DFT results

K₂Hf₃Pd₉As₃P₄ (space group Pm) by r2SCAN+rVV10 => bulk modulus 125 GPa
KSiF₅ (space group Cm), (113̄) face by r2SCAN+rVV10 => specific surface energy 0.14 J m⁻²
Th₂Tc₃CoSi₄ (space group Ibam) by r²SCAN => mean formation energy of a set of vacancies 2.59 eV
NdNb₃O₉ (space group Pna2₁) by r²SCAN => elastic shear modulus 91 GPa, Young's modulus of elasticity 234 GPa
ordered SrSe₀.₇₅S₀.₂₅ (space group Pm3̄m) by r2SCAN+rVV10 => bulk modulus 48 GPa
Ag₄PbMg₁₃In₂Te₂₀ (space group P1) by r2SCAN+rVV10 => atomic volume 33.1 Å3/atom
MoO(OH) (space group I4/m) by r2SCAN+U => formation energy per atom -1.54 eV/atom
N₂H₈ThW₆S₂₀Br₈Cl₆ (space group P1̄) by HSE06+D3 => atomic volume 21.5 Å3/atom
TiW₂O₆ (space group P2₁/c) by r²SCAN => elastic shear modulus 118 GPa, Young's modulus of elasticity 307 GPa
LuPaO₄ (space group I4₁/amd) by r²SCAN => formation energy per atom -3.98 eV/atom
Hf₂N (space group Pnnm), (120) face by r²SCAN => specific surface energy 2.40 J m⁻²
MgZn7O8 (space group Cm) by HSE06 => magnetic moment per atom 0.00 μ_B/atom